When MgAg2SiSSe3 [Cm, no. 8] is calculated with r2SCAN+SOC (remark: doubtful: it includes the strain energy of another functional's geometry), the formation energy is -0.64 eV per atom.

We ran rev-vdW-DF2 on SrGe2I3Br3 [Cm, no. 8] and found that its formation energy is -1.21 eV per atom.

When ordered BiSb3Te4.5S1.5 [Pm, no. 6] is calculated with r2SCAN (remark: doubtful: it includes the strain energy of another functional's geometry), the formation energy is -0.15 eV per atom.

We ran r2SCAN+SOC on ordered BaLaSb0.5As0.5 [Cmcm, no. 63] and found that its formation energy is -1.09 eV per atom.

We ran PBEsol on LiLuNiGe [F-43m] and found that its formation energy is -0.58 eV per atom.

When Na3Ba3PBi2 [P-62m, no. 189] is calculated with HSE06, the formation energy is -0.88 eV per atom.

We ran PET-OMat-S (machine-learned potential) on Ru3Co7Cu4 [P3m1, no. 156] and found that its formation energy is 0.14 eV per atom.

When Hf2Mo3Si4 [P2_1/c, no. 14] is calculated with rev-vdW-DF2 (remark: doubtful: it includes the strain energy of another functional's geometry), the formation energy is -0.64 eV per atom.

When RuCoNiCu2Al5 [Amm2, no. 38] is calculated with PBEsol, the formation energy is -0.50 eV per atom.

When Sr3Lu4O9 [R3] is calculated with HSE06, the formation energy is -3.35 eV per atom.

When Ba2SrIn2As4 [C2/m, no. 12] is calculated with LDA (remark: doubtful: it includes the strain energy of another functional's geometry), the formation energy is -0.95 eV per atom.

We ran r2SCAN on Ir4Pt4Cu5Ni [P1] and found that its formation energy is 0.03 eV per atom.

When KLaZr2O6 [C2/m, no. 12] is calculated with MACE-MPA-0+D3(BJ) (machine-learned potential), the formation energy is -3.25 eV per atom.

We ran r2SCAN on Ga5Ge [Cmmm] and found that its formation energy is 0.20 eV per atom.

When ZnWN2 [P6_3/mmc, no. 194] is calculated with PET-OMat-S (machine-learned potential), the formation energy is -0.29 eV per atom.

When LaSc3As4Te4 [Pm, no. 6] is calculated with vdW-DF3-opt2 (remark: doubtful: it includes the strain energy of another functional's geometry), the formation energy is -1.08 eV per atom.

When a 2D sheet of TaWS2Se2 [Cm, no. 8] (1L) is calculated with r2SCAN+D3(BJ), the formation energy is -0.84 eV per atom.

When Sc2N [R-3m, no. 166] is calculated with SevenNet-0 (machine-learned potential), the formation energy is -1.42 eV per atom.

When ordered Mg3Si1.5Ge0.5 [Amm2, no. 38] is calculated with LAK (remark: doubtful: it includes the strain energy of another functional's geometry), the formation energy is 0.03 eV per atom.

When GeSiS3 [P2_1/c, no. 14] is calculated with LDA (remark: doubtful: it includes the strain energy of another functional's geometry), the formation energy is -0.57 eV per atom.

When ordered LaGa0.8Al0.2 [P4/mmm, no. 123] is calculated with PBEsol, the formation energy is -0.52 eV per atom.

When TiVO4 [I4_1md, no. 109] is calculated with HSE06 (remark: doubtful: it includes the strain energy of another functional's geometry), the formation energy is -2.90 eV per atom.

We ran r2SCAN-L on Y3Au2Al3 [P-62m] and found that its formation energy is -0.61 eV per atom.

When CeCoGeH [P4/nmm, no. 129] is calculated with HSE06 (remark: doubtful: it includes the strain energy of another functional's geometry), the formation energy is -0.57 eV per atom.

We ran HSE06+D3(BJ) on ZrCl2Br2 [P2/c, no. 13] and found that its formation energy is -1.88 eV per atom.

We ran AM05 on monoclinic lanthanum oxyorthosilicate (remark: doubtful: it includes the strain energy of another functional's geometry) and found that its formation energy is -3.42 eV per atom.

When YScAg4 [Cmmm, no. 65] is calculated with PBEsol, the formation energy is -0.33 eV per atom.

When Sr2Ag2In [C2/c, no. 15] is calculated with TM (remark: doubtful: it includes the strain energy of another functional's geometry), the formation energy is -0.29 eV per atom.

We ran r2SCAN on TiRu2Si [Fm-3m] and found that its formation energy is -0.97 eV per atom.

When MnRh6Al5 [Cmmm, no. 65] is calculated with MACE-MPA-0 (machine-learned potential), the formation energy is -0.98 eV per atom.

As measured, ZnSiO3 (phase not stated) has a formation enthalpy of -1260 kJ/mol, or -2.612 eV/atom (298 K). When zinc metasilicate [R3m, no. 160] is calculated with r2SCAN, the formation energy is -2.18 eV per atom.

We ran PBEsol on MgAlScCd [I4/mmm] and found that its formation energy is -0.22 eV per atom.